[r²SCAN] a-GaZnO (Ga:Zn = 1:1), O atom (bonded to 1 Ga and 2 Zn; to 1 Ga and 3 Zn without the defect; 2.76 Å from the defect) at interstitial H (charge -1; as a hydroxyl; nearest metals Ga at 2.5 Å, Ga at 2.5 Å, Zn at 2.5 Å, Zn at 2.6 Å and Zn at 2.8 Å) (remark: not checked against measurements; a learned potential made the glass; metals trap two of the electrons, and in HSE06 such forms are almost never as stable as charge +1; without the cell's charged background, about 0.2 eV higher per unit of positive charge; with the core hole its sign may differ): O 1s binding energy shift in the initial-state approximation, relative to the O mean in the pristine film = -0.62 eV, initial-state ΔBE(O 1s) vs. the same atom without the defect = -0.48 eV
[a mean-field microkinetic model on optB88-vdW//rev-vdW-DF2 (worse than guessing on published processes)] thermal-mode ALD Ir on Ir(111) (precursor: IrF6, co-reactant: CH3OH), doses: 10 Pa for 2 s then 100 Pa for 10 s, with 5 s purges (remark: this model missed its lab check; no growth of Ir, with solid C favoured; that may be false, as this functional puts deposition too far uphill): net Ir atom uptake per ALD cycle at 300 °C = 0.00 atoms/nm², net Ir atom uptake per ALD cycle at 400 °C = 0.00 atoms/nm²
[rev-vdW-DF2] Cl atom transfer from adsorbed Al(CH3)Cl2 to the Al-terminated Al3Ta(110) surface, leaving Al(CH3)Cl* (remark: this method missed its lab check): reaction barrier measured from the adsorbed reactant = 0.51 eV, transition-state energy referenced to the vapor-phase reactant = -1.50 eV
[r2SCAN+rVV10] amorphous HfO2 with 6.7 OH per nm², surface Hf atom (bonded to 6 O, and to N of the adsorbate; 3.0 Å below the adsorbate-free surface's top heavy atom) beside reacted Zr(NMe2)4 (turned into C8H25N4Zr (with H from the slab, on Hf and O)), coverage 0.84 per nm² (remark: one small patch, and a learned potential made the glass; other products may be lower): shortest Hf–O bond length = 2.05 Å, longest Hf–O bond = 2.24 Å, surface–adsorbate Hf–N bond length = 2.41 Å
[transition-state theory on r2SCAN+rVV10] clean (100)-oriented TiN surface, reaction Mo(C6H6)2 → C12H11Mo* + H* (by C-H scission, on the surface's metal atoms) at a full inhibitor layer of acetic acid (bound by AcOH → C2H3O2* + ½ H2; 5.6 per nm²), 1.78 nm² cell, gas at 10 Pa (remark: not checked against measurements; a structure isn't fully relaxed; from a constrained structure, not a true saddle; the final products' energy is unknown; with estimated vibrations): common logarithm of the net per-site reaction rate in s⁻¹ at 150 °C, competition from other reactions ignored = -46.4, common logarithm of the net per-site reaction rate in s⁻¹ at 250 °C, competition from other reactions ignored = -37.5, common logarithm of the net per-site reaction rate in s⁻¹ at 350 °C, competition from other reactions ignored = -31.5
[r2SCAN+rVV10] a-WO3 with 4.1 OH/nm² (W native oxide model), bis(acetylacetonato)dioxomolybdenum adsorbed, 1.46 nm² cell (remark: one patch of a glass that a learned potential made): shortest O–H distance between the molecule and the surface (O in the molecule, H in the surface) = 1.59 Å, maximum adsorption-induced Mo–O bond stretching in the molecule = 4 %, net charge of the adsorbed molecule by Bader charge analysis = 0.10 e
[PBE0-D3(BJ)//ωB97X-D3(BJ)] gaseous SeCl3, name: selenium trichloride (remark: this method's mean absolute error is over its lab check's limit): adiabatic electron affinity = 3.81 eV
[HSE06 on r2SCAN+rVV10 geometries] Sm-doped antipolar orthorhombic Pbca ZrO2 with 18.8% Sm on the cation sites and 4.69% charge-compensating O vacancies on the O sites, stress-free, one quasi-random Zr26Sm6O61 cell (remark: not checked against measurements; the polar phase is strongly distorted; a more distorted form of the stress-free antipolar phase is lower): energy referenced to the polar Pca21 structure = 4.0 meV per formula unit